Simulation summary

Task: estimate the MACE-MPA-0 (machine-learned potential) result for a (11-20)-oriented surface of trigonal SrLaPt2P2 (P-3m1, No. 164) (thickness t = 6.2 Å).
Answer: surface energy 1.07 J m-2

Q: What does DFT-PBEsol give for a (0001)-oriented surface of hexagonal Bi3Se3O (P63/m, No. 176) (thickness t = 6.0 Å)?
A: The surface energy is 0.28 J m-2.

Q: What does r²SCAN+D4 give for a (010)-oriented surface of monoclinic LuBiO4 (C2/c, No. 15) (thickness t = 16.4 Å)?
A: The surface energy is 1.59 J m-2.

Q: What does DFT (LDA) give for the (0001) surface of ScPt2Zn2Ga2 (R-3m) (20.7 Å film) (remark: doubtful: it includes the strain energy of another functional's geometry)?
A: The surface energy is 1.55 J m-2.

Task: estimate the WC result for a (110)-oriented surface of cubic TaRu2In (Fm-3m, No. 225) (thickness t = 6.7 Å) (remark: doubtful: it includes the strain energy of another functional's geometry).
Answer: surface energy 2.39 J m-2

Q: What does rev-vdW-DF2 give for the (100) surface of Rh3Ga (Pmmn) (8.7 Å film) (remark: doubtful: it includes the strain energy of another functional's geometry)?
A: The surface energy is 1.90 J m-2.

Q: What does DFT-r2SCAN give for the (10-10) surface of Ta4W2Mo3 (P-3m1) (15.6 Å film)?
A: The surface energy is 3.40 J m-2.

Q: What does DFT-r2SCAN give for a (10-10)-oriented surface of hexagonal Pd6Sb2P (P-62m, No. 189) (thickness t = 12.0 Å)?
A: The surface energy is 0.71 J m-2.

Task: estimate the DFT-r2SCAN result for a (110)-oriented surface of cubic ZrMnRh2 (Fm-3m, No. 225) (thickness t = 4.4 Å) (remark: doubtful: it includes the strain energy of another functional's geometry).
Answer: surface energy 1.83 J m-2

Task: estimate the DFT-r2SCAN result for a (110)-oriented surface of tetragonal Nb5Mo (P4/mmm, No. 123) (thickness t = 4.6 Å).
Answer: surface energy 2.39 J m-2

Task: estimate the DFT-r2SCAN result for a (110)-oriented surface of tetragonal Ti4TaRu3Al2 (P4mm, No. 99) (thickness t = 8.5 Å).
Answer: surface energy 2.07 J m-2

Task: estimate the DFT-HSE06 result for a (001)-oriented surface of tetragonal Pt4Cu5 (I4/mmm, No. 139) (thickness t = 5.7 Å) (remark: doubtful: it includes the strain energy of another functional's geometry).
Answer: surface energy 1.80 J m-2